Simulation summary

Formula & Symmetry & System & Functional & Remark & Computed bandgap [eV] & expt. \\
\hline
HfN$_2$Zn & #33 & - & G0W0 with spin-orbit coupling & - & 3.7 & - \\
GaH$_4$KO$_{14}$P$_4$ & #2 & - & HSE06 & - & 7.5 & - \\
zinc silicate-III & #62 & - & HSE06 & - & 4.7 & Zn2SiO4 (willemite, R-3): band gap 5.4 eV \\
ordered HgSe$_{0.25}$S$_{0.75}$ & #152 & - & DD-r2SCANH with spin-orbit coupling & - & 2.5 & - \\
HfTe$_4$ & #124 & - & HSE06 & - & 0.0 & - \\
NdO$_4$Rb$_5$ & #59 & - & HSE06 & 4f levels left out & 2.9 & - \\
Cu$_8$HfMg$_3$ & #156 & - & revTPSS & - & 0.0 & - \\
ordered Sn$_{0.5}$Ge$_{0.5}$O$_2$ & #65 & - & HSE06 & - & 2.6 & - \\
LuAlO3 & P63cm & - & an optimally tuned hybrid with spin-orbit coupling & - & 6.9 & - \\
YPd & Pm-3m & - & r²SCAN & - & 0.0 & - \\
Al$_7$Ga$_{16}$In$_8$O$_{48}$Sb & #5 & nonmagnetic calculation & r2SCANh & - & 1.8 & - \\
Mn16Si15O44(PO4) & P1 & - & r2SCAN+U & - & 0.0 & - \\
KLi$_2$PS$_4$ & #121 & - & DD-r2SCANH & - & 4.4 & - \\
La4Ga6O15 & Ima2 & - & DD-r2SCANH with spin-orbit coupling & - & 5.9 & - \\
GaNOZn & #26 & - & HSE06 & - & 1.8 & - \\
C$_6$Ta$_5$V & #12 & - & r2SCAN+rVV10 & - & 0.0 & - \\